| Formula | Space group | System | Method | Remark | Result |
|---|---|---|---|---|---|
| carborundum (SiC) | #186 | O_i at the Si-terminated core of the 90° Shockley partial of a basal-plane dislocation, 4H polytype, Burgers vector 1/3⟨1-100⟩, line along ⟨11-20⟩, glide plane (0001), core structure: glide set, with the double-period reconstruction, one defect per 12.3 Å of line | r2SCAN | this method missed its lab check in Si | binding energy to the dislocation (positive = attractive) at a Fermi level 0.48 eV above the VBM 3.74 eV; binding energy to the dislocation (positive = attractive) at a Fermi level 2.4 eV above the VBM 2.70 eV |
| gallium monophosphide (GaP) | #216 | Zn substituting for Ga at the P core of the Lomer edge dislocation, Burgers vector 1/2⟨110⟩, line along ⟨110⟩, glide plane (001), core structure: 5/7 ring, one defect per 15.4 Å of line | HSE06 on r²SCAN geometries | the same calculation in r2SCAN missed its lab check in Si; includes the potential of a charged line, which depends on the cell; the crystal between the cell's cores is strongly sheared | defect–dislocation binding energy for q = -1, positive for attraction 0.84 eV |
| elemental silicon (Si) | #227 | 30° Shockley partial dislocation with an Ga interstitial, Burgers vector 1/6⟨112⟩, line along ⟨110⟩, glide plane (111), core structure: glide set, with its core atoms paired along the line, one defect per 15.4 Å of line | dielectric-dependent r²SCAN hybrid on r²SCAN geometries | the same calculation in r2SCAN missed its lab check | defect–dislocation binding energy for q = +1, positive for attraction 1.48 eV |